Simulation summary

## tetragonal La-Ag-Al compound LaAgAl3 (I4mm, No. 107), (100)-oriented surface, 10.9 Å film
GGA-PBE results
surface energy γ: 1.1 J/m^2